Calculated properties

When the Ta₃Pb/a-SiO₂ interface is calculated with DFT (r2SCAN) (remark: a learned potential made the glass), the Φ_m,eff is 4.357 eV, the work function of the separated electrode is 4.379 eV and the work of separation W_sep without relaxation is 0.277 J/m^2. We ran r2SCAN+rVV10 on the Ba(110)/rhenium diboride-type ReB₂(101̄0) interface and found that its ideal work of separation is 2.42 J/m^2, its adhesion energy W_ad (capped at twice the metal's surface energy) is 0.80 J/m^2, its Young contact angle θ_Y is 0 degrees and its interlayer distance at the interface is 2.49 Å. When Cmc21 Zn2PN3(100) on P41212 SiO2(101) is calculated with r2SCAN+rVV10 with HSE06 band edges, the valence band offset of Zn₂PN₃ with respect to SiO₂ is 2.15 eV and the conduction band offset of Zn₂PN₃ with respect to SiO₂ is -1.19 eV. When Tl(0001) on NiSi(011) (MnP structure) is calculated with r2SCAN+rVV10, the ideal work of separation is 1.48 J/m^2, the adhesion energy W_ad (capped at twice the metal's surface energy) is 0.94 J/m^2, the Young contact angle θ_Y is 0 degrees and the interlayer distance at the interface is 2.16 Å.